Calculations on Be1 C1 N2 (100) [I-4m2] (14.8 Å thick) with WC (remark: doubtful: it includes the strain energy of another functional's geometry) yield an E_surf of 0.48 J m⁻².
With LDA, we obtain for C1 N1 (010) [Pnnm] (7.9 Å thick) (remark: doubtful: it includes the strain energy of another functional's geometry) an E_surf of 2.29 J m⁻².
With PBEsol, we obtain for Au2 La1 (110) [Imma] (5.9 Å thick) an E_surf of 1.12 J m⁻².
With HSE06, we obtain for the (0001) surface of Pt2AgTe3 [P-3m1] (10.3 Å film) (remark: doubtful: it includes the strain energy of another functional's geometry) an E_surf of 0.10 J m⁻².
Calculations on the (100) surface of LuZnSn2 [P4/nmm] (6.4 Å film) with LDA (remark: doubtful: it includes the strain energy of another functional's geometry) yield an E_surf of 1.17 J m⁻².
With HSE06, we obtain for Hf2 Pd1 Si2 (010) [C2/m] (7.8 Å thick) (remark: doubtful: it includes the strain energy of another functional's geometry) an E_surf of 2.42 J m⁻².
Calculations on the (110) surface of CuAlGe [F-43m] (10.1 Å film) with r2SCAN+D3(BJ)-ATM+SOC yield an E_surf of 1.26 J m⁻².
Calculations on N5 Sn2 Ti3 (100) [C2/m] (20.0 Å thick) with PBEsol yield an E_surf of -0.94 J m⁻².
With TM, we obtain for ordered CdS0.2Se0.2Te0.6 (010) [Cm] (8.9 Å thick) (remark: doubtful: it includes the strain energy of another functional's geometry) an E_surf of 0.30 J m⁻².
Calculations on Ag1 La1 Pd1 Sn2 (100) [P4/nmm] (9.1 Å thick) with HSE06 (remark: doubtful: it includes the strain energy of another functional's geometry) yield an E_surf of 1.04 J m⁻².
Calculations on As2 Au3 La1 (100) [P-1] (8.4 Å thick) with r2SCAN (remark: doubtful: it includes the strain energy of another functional's geometry) yield an E_surf of 0.62 J m⁻².
Calculations on Au1 Cr1 Te2 (10-10) [R-3m] (4.6 Å thick) with PBEsol yield an E_surf of 0.51 J m⁻².
With r2SCAN, we obtain for B1 Fe2 Rh6 (111) [Fm-3m] (13.4 Å thick) an E_surf of 2.17 J m⁻².
Calculations on C1 Sn1 Y2 (10-10) [P63/mmc] (12.4 Å thick) with WC (remark: doubtful: it includes the strain energy of another functional's geometry) yield an E_surf of 1.57 J m⁻².
Calculations on Co2 Rh1 (100) [P4/nmm] (5.2 Å thick) with AM05 (remark: doubtful: it includes the strain energy of another functional's geometry) yield an E_surf of 2.95 J m⁻².
Calculations on Ag3 In3 Zn1 (0001) [P63/mmc] (8.9 Å thick) with HISS (remark: doubtful: it includes the strain energy of another functional's geometry) yield an E_surf of 0.73 J m⁻².
With WC, we obtain for Al2 O6 Pb1 Zr1 (11-20) [P-3m1] (6.9 Å thick) (remark: doubtful: it includes the strain energy of another functional's geometry) an E_surf of 0.70 J m⁻².
With CHGNet 0.3.0 (machine-learned potential), we obtain for the (001) surface of V [Pm-3n] (6.5 Å film) an E_surf of 2.21 J m⁻². In the lab, V (bcc, Im-3m) shows a mean surface energy of 2.5 J/m².
Calculations on Ba2 Sb2 Sr1 (10-11) [P-3m1] (12.3 Å thick) with r2SCAN+rVV10 (remark: doubtful: it includes the strain energy of another functional's geometry) yield an E_surf of 0.52 J m⁻².
With PBEsol, we obtain for the (100) surface of TiPt5 [Cmmm] (9.7 Å film) an E_surf of 2.47 J m⁻².
With LDA, we obtain for Ag8 In3 (100) [C2/m] (9.0 Å thick) (remark: doubtful: it includes the strain energy of another functional's geometry) an E_surf of 1.35 J m⁻².
With r2SCAN, we obtain for Al4 Cu1 Ni4 Pt1 (010) [Amm2] (3.8 Å thick) an E_surf of 2.00 J m⁻².
With PET-MAD-S 1.6 (machine-learned potential), we obtain for As1 F6 K1 (010) [C2/m] (7.7 Å thick) an E_surf of 0.10 J m⁻².
Calculations on the (110) surface of CdHg2Se2Te [Cmc21] (13.2 Å film) with r2SCAN yield an E_surf of 0.19 J m⁻².